First-principles data

r²SCAN, at 300 K with vibrations run on Ti2Si2O7 [C2/m, #12] finished: r2SCAN volume at 300 K including vibrational effects = 11.13 A^3/atom
DFT (r2SCAN) run on ReTi2 [P-3m1, #164], (21-30) face finished: electron work function = 4.04 eV
hybrid DFT (HSE06) run on wurtzite-stannite SnHgAg2S4 finished: calculated energy band gap = 1.03 eV [experimental value: band gap = 1.32 eV (wurtzite-stannite)]
DFT (r2SCAN) run on zinc-blende gallium arsenide finished: theoretical density = 5.27 g/cc, formation energy with respect to competing phases = -451 meV per atom, cohesive energy (E_coh) = 3.30 eV per atom [experimental value: density = 5.32 g/cm³ (cubic, 298 K), cohesive energy = 3.26 eV per atom (bulk 3D crystal)]